## Si(111) surface with each outermost Si atom capped by one H atom, reacted acetic acid (turned into C2H5O2 (with H from the slab, on Si)), surface coverage 0.87 nm⁻²
r2SCAN on r2SCAN+rVV10 geometries results
remark: other products may be lower
vacuum level (VL) shift due to the adsorbate, referenced to the adsorbate-free surface: -0.38 eV

## amorphous SiO2 with a surface Si-CH3 density of 4.1 nm⁻², intact adsorbed Si(nPr)(OMe)3, surface coverage 0.69 nm⁻²
r2SCAN on r2SCAN+rVV10 geometries results
remark: one small patch, and a learned potential made the glass
vacuum level (VL) shift due to the adsorbate, referenced to the adsorbate-free surface: 0.05 eV

## fluorinated monoclinic HfO2(001), with 7.6 bridging F per nm², reacted HF (split into F (on Hf) and H (on O)), coverage 0.95 per nm²
r2SCAN on r2SCAN+rVV10 geometries results
remark: one of several forms of this termination; the surface is metastable, as it has a lower form; other products may be lower
vacuum level (VL) shift due to the adsorbate, referenced to the adsorbate-free surface: 0.05 eV

## pristine (0001) facet of α-phase Al2O3, intact adsorbed HCOOH, surface coverage 0.73 nm⁻²
r2SCAN on r2SCAN+rVV10 geometries results
remark: at best metastable, as a reacted form is lower
vacuum level (VL) shift due to the adsorbate, referenced to the adsorbate-free surface: -0.74 eV

## Si3N4(0001) (β phase, NH2: 6.0 nm⁻², NH: 6.0 nm⁻²), adsorbed product of the step N-H* + HfCp(NMe2)3 → N-Hf(NMe2)3* + CpH, surface coverage 0.67 nm⁻²
r2SCAN on r2SCAN+rVV10 geometries results
remark: the product may have lower forms
vacuum level (VL) shift due to the adsorbate, referenced to the adsorbate-free surface: 0.59 eV

## (0001) face of AlN with three quarters of its outermost aluminum atoms bound to OH and the remainder to H2O, intact adsorbed HfCl4, surface coverage 1.00 nm⁻²
r2SCAN on r2SCAN+rVV10 geometries results
remark: the slab has an unscreened polarization field; the surface is metastable, as it has a lower form; at best metastable, as a reacted form is lower; a bond of the surface opens
vacuum level (VL) shift due to the adsorbate, referenced to the adsorbate-free surface: 1.95 eV

## amorphous InGaZnO4 surface at a coverage of 6.9 OH per nm², intact adsorbed SiMe2(NMe2)2, surface coverage 0.86 nm⁻²
r2SCAN on r2SCAN+rVV10 geometries results
remark: one small patch, and a learned potential made the glass; the surface is metastable, as it has a lower form; a bond of the surface opens
vacuum level (VL) shift due to the adsorbate, referenced to the adsorbate-free surface: -0.35 eV